Simulation summary

hydroxylated monoclinic HfO2(-111), with 2.3 terminal OH and 2.3 bridging OH per nm², then modified (OH replaced by Cl: 0.8 per nm²), recoil ejection of Cl from the surface, outermost Cl atom with 3 Cl-Hf bonds to the surface, 6.254 eV recoil along the outward surface normal, 1.31 nm² cell, 0 K, single trajectory | r2SCAN molecular dynamics (remark: the fragment may still share charge with the slab where its flight was stopped) | force pulling the Cl back (at 8.8 fs) 1.51 eV/Å | force pulling the Cl back (at 19.3 fs) 1.46 eV/Å | force pulling the Cl back (at 28.3 fs) 1.17 eV/Å | force pulling the Cl back (at 38.8 fs) 0.87 eV/Å | force pulling the Cl back (at 50.8 fs) 0.69 eV/Å
Cl/Cu(110) at a coverage of 1.4 atoms/nm², recoil ejection of Cl from the surface, outermost Cl atom with 2 Cl-Cu bonds to the surface, 4.014 eV recoil along the outward surface normal, 0.72 nm² cell, 0 K, single trajectory | r2SCAN molecular dynamics (remark: the fragment may still share charge with the slab where its flight was stopped) | force pulling the Cl back (at 13.04 fs) 1.98 eV/Å | force pulling the Cl back (at 24.44 fs) 1.86 eV/Å | force pulling the Cl back (at 40.91 fs) 1.30 eV/Å | force pulling the Cl back (at 57.68 fs) 0.79 eV/Å | force pulling the Cl back (at 81.7 fs) 0.34 eV/Å